Task: estimate the r2SCAN result for Hf2ZrIr6Pt3 (C2/m) (+0.75% biaxial strain in the (001) plane).
Answer: lowest q = 0 optical phonon frequency ν_opt (minus sign if imaginary) 87.37 cm^-1